Calculated properties

1. YMo16O44 (space group P1): r²SCAN+U shifted to the HSE06 gap refractive index at 589 nm (at 39° from c) 2.65, refractive index at 589 nm (at 8° from a) 2.75, refractive index at 589 nm (at 39° from b) 3.07
2. C18H16N14O2Zn (space group P-1): r²SCAN+rVV10 shifted to the HSE06 gap refractive index at 589 nm (at 34° from a) 1.58, refractive index at 589 nm (at 40° from b) 1.93, refractive index at 589 nm (at 50° from b) 2.23